- cubic lithium silver germanide (LiAg₂Ge) (space group Fm-3m, cubic): r2SCAN plasma energy ħω_p 6.7 eV, vF,rms 1.08 ×10⁶ m/s, spin-summed density of states at the Fermi energy 0.24 per eV per atom, electron-phonon coupling strength 0.52, electron-phonon coupling parameter for transport 0.52, energy below which phonons contribute 50% of the transport coupling constant λtr 7.7 meV
- Sc4Bi3Se (space group Cmmm): PBEsol+SOC plasma energy ħω_p 3.3 eV, vF,rms 0.50 ×10⁶ m/s, spin-summed density of states at the Fermi energy 0.41 per eV per atom, electron-phonon coupling strength 0.30, electron-phonon coupling parameter for transport 0.35, energy below which phonons contribute 50% of the transport coupling constant λtr 17 meV
- Nb7P4 (space group C2/m): PBEsol plasma energy ħω_p 2.6 eV, vF,rms 0.27 ×10⁶ m/s, Allen–Dynes logarithmically averaged phonon energy 21 meV, Allen–Dynes root-mean-square phonon frequency ω2 25 meV, product λ⟨ω²⟩ of electron-phonon coupling strength and mean-square phonon energy 330 meV², phonon energy at which the cumulative electron-phonon coupling λ(ω) reaches half its total 20 meV
- hexagonal strontium calcium gallium silicide (SrCaGa₂Si₂) (space group P6₃/mmc, hexagonal): r2SCAN plasma frequency along the a axis 3.1 eV, plasma energy along the c axis 3.1 eV
- Zr6ON2 (space group Pnnm): r2SCAN plasma energy ħω_p 2.3 eV, vF,rms 0.22 ×10⁶ m/s, Allen–Dynes logarithmically averaged phonon energy 23 meV, Allen–Dynes root-mean-square phonon frequency ω2 29 meV, product λ⟨ω²⟩ of electron-phonon coupling strength and mean-square phonon energy 540 meV², phonon energy at which the cumulative electron-phonon coupling λ(ω) reaches half its total 21 meV
- Fe3C-type Pd₃Si: r2SCAN plasma energy ħω_p 2.8 eV, vF,rms 0.46 ×10⁶ m/s, Allen–Dynes logarithmically averaged phonon energy 14 meV, Allen–Dynes root-mean-square phonon frequency ω2 19 meV, product λ⟨ω²⟩ of electron-phonon coupling strength and mean-square phonon energy 62 meV², phonon energy at which the cumulative electron-phonon coupling λ(ω) reaches half its total 13 meV
- tetragonal scandium cobalt aluminum silicide (Sc₂CoAl₄Si₂) (space group I4/mmm, tetragonal): r2SCAN plasma frequency along the a axis 3.5 eV, plasma energy along the c axis 2.0 eV
- MoSi2-type TaNi₂: r2SCAN plasma frequency along the a axis 4.5 eV, plasma energy along the c axis 3.9 eV